Computed values

With r²SCAN0+SOC, we obtain for Sn$_3$GeS$_6$Se$_2$ in P3m1, trigonal a calculated band-gap energy of 1.5 eV.